| compound | case | theory | remark | isotropic ¹⁴N hfcc [MHz] | nitrogen-14 anisotropic hyperfine parameter (A∥ − a)/2 [MHz] | ¹⁴N quadrupole coupling constant e²qQ/h [MHz] | asymmetry of the EFG tensor | ∫(ρ↑ − ρ↓) dV over the atom's Voronoi cell [electrons] | N_s↑ − N_s↓ in the atom's PAW sphere [electrons] |
|---|---|---|---|---|---|---|---|---|---|
| AlN | (Ca_Al–Ca_Al) defect complex, charge +1, spin 3/2, about C1 symmetry, nucleus: N with 3 Al at 1.90 to 1.95 Å and 1 Ca at 2.19 Å, 3.46 Å from the atom with the most spin | HSE06 | the ground state is unsure | 8.18 | 11.9 | 4.98 | 0.03 | 0.745 | 0.018 |